r²SCAN gives orthorhombic TiNbPt₈ (No. 38) a theoretical bandgap of 0.00 eV.
r²SCAN predicts that Rh2PdPt (R3m) (remark: the magnetic order is undecided) has a net magnetization of 0.21 μB/atom.
optB86b-vdW gives BiICl2 (C2/m) a volume of 35.2 Å³ per atom.
Our DFT code (PBEsol) predicts that Si: silicon with 2 Al and 1 As added, and 1 Si removed, in charge state +2, structure 9ae0c6 has an E_rel (start = 0) of -0.82 eV.
GGA-PBE predicts that the (001) surface of KZrRh5As2 (P4/mmm) (another cut) has a surface energy σ of 0.48 J/m2.
r²SCAN gives ThPt2 (Fd-3m) an enthalpy of formation of -1.06 eV atom⁻¹.
r²SCAN gives the (0001) surface of NiSi3As (P3m1) (no spin) a surface energy σ of 0.05 J/m2.
GGA-PBEsol predicts that melilite-type Sr₂MgGe₂O₇ has an enthalpy of formation of -2.45 eV atom⁻¹.
r²SCAN gives Ra2BaTiO5 (P4mm) a crystal density of 7.56 g/cm³ and a cohesive energy Ec of 5.70 eV atom⁻¹.
r²SCAN predicts that orthorhombic Rh₂Ge (No. 62) has an enthalpy of formation of -0.47 eV atom⁻¹.
DD-r²SCANH predicts that β-oxovanadium(V) phosphate has a theoretical bandgap of 4.24 eV.
DD-r²SCANH with spin-orbit coupling predicts that triclinic Li₄MoO₅ (No. 2) has a DD-r²SCANH Eg(min. direct) − Eg(fundamental) of 0.06 eV.
r²SCAN+rVV10 gives tetragonal ScSiCl(001) (No. 129) a surface energy σ of 0.20 J/m2.
HSE (32% exact exchange) with Kumagai-Oba charge correction gives C in Al16Ga30B2N48 at −1.05% strain an energy depth of the (+/−) defect level of 0.286 eV and an effective correlation energy U of -0.189 eV.
r²SCAN+rVV10 predicts that 2H-tungsten(IV) selenide(0001) (No. 194) has an ionization potential (IP) of 5.23 eV. In the lab, the (0001) surface of WSe2 (P63/mmc) shows an ionisation energy of 5.3 eV ((0001) face, photoemission).
Our DFT code (PBEsol) predicts that ZrO2: monoclinic ZrO2 with 2 H added, structure 93cd65 has an E_rel (start = 0) of -0.84 eV.
r²SCAN gives La3ThN4 (Pm-3m) a net magnetization of 0.00 μB/atom.
HSE06 gives orthorhombic Ba₂PdF₆ (No. 64) a theoretical bandgap of 4.12 eV.
Our DFT code (r²SCAN) gives GeO₂ containing 10^18 Al atoms/cm³, grown at 1100 °C and anion richness 0.3 (0 = anion-poor, 1 = anion-rich) a Fermi level at room temperature of 0.119 eV, a log10 of the compensating charge concentration in cm⁻³ of 16.36, a log10 of the solubility limit in cm⁻³ of 19.04 and a chemical potential excess over saturation of -0.505 eV.
r²SCAN gives cubic Pd₂In₃Sn (No. 224) an enthalpy of formation of -0.46 eV atom⁻¹.
r²SCAN+rVV10 predicts that monoclinic Ba₅W₂O₁₁ (No. 12) has a theoretical bandgap of 3.20 eV.
r²SCAN gives cubic LaRhSi (No. 198) a crystal density of 6.87 g/cm³, an energy relative to the most stable decomposition products of -34 meV/atom, a cohesive energy Ec of 5.73 eV atom⁻¹ and an electronic DOS g(EF) of 0.31 per eV per atom.
r²SCAN+rVV10 gives trigonal HgZnSeS (No. 156) a crystal density of 6.54 g/cm³, an energy relative to the most stable decomposition products of 89 meV/atom and a cohesive energy Ec of 2.58 eV atom⁻¹.
HSE06 predicts that orthorhombic Pb₂Al₂O₅ (No. 46) has a theoretical minimum direct band gap of 1.66 eV.
VASP (PBEsol with hybrid band edges) gives SnSe, doped with 10^18.9 cm⁻³ Li, grown at 475 °C with anion share 1 a log10 of the hole concentration in cm⁻³ of 19.10, an acceptor energy level of 0.00087 eV, a log10 of the compensating charge concentration in cm⁻³ of 14.47 and a chemical potential excess over saturation of -0.215 eV.
r²SCAN gives hexagonal MoAs (molybdenum monoarsenide) (No. 187) a crystal density of 8.79 g/cm³, an energy relative to the most stable decomposition products of 38 meV/atom, a cohesive energy Ec of 4.52 eV atom⁻¹ and an electronic DOS g(EF) of 0.42 per eV per atom.
GGA-PBE predicts that AlB2-type ThAl₂(101̄1) has a WF of 3.96 eV.
VASP (PBEsol) predicts that the 4H polytype of SiC containing 10^16.7 In dopant atoms/cm³ after growth at 1550 °C in a 10^−1 bar hydrogen ambient with anion share 1 (remark: hydrogen from H2 or its compound with the anion, whichever gives it the lower chemical potential; in holes, at the solubility limit) has a log10 doping limit (cm⁻³) of 13.15.
PBEsol with the dimer method gives Tl displaced from its lattice site in InP at −1.72% strain a recombination barrier of 0.339 eV.
LDA gives triclinic Ac₈(AsO₃)₇(AsO₄) (No. 1) a volume of 15.3 Å³ per atom.
HSE06 gives monoclinic CsInS₃ (No. 14) a theoretical minimum direct band gap of 3.24 eV.
Our DFT code (r²SCAN) gives CuGaO₂ doped to 10^20.3 cm⁻³ with magnesium, grown at 910 °C in 10^0 bar of hydrogen with anion and copper shares of 0.7 and 1 respectively, and subsequently annealed at 600 °C (remark: hydrogen from H2 or its compound with the anion, whichever gives it the lower chemical potential; in holes, at the solubility limit) a log10 doping limit (cm⁻³) of 21.45.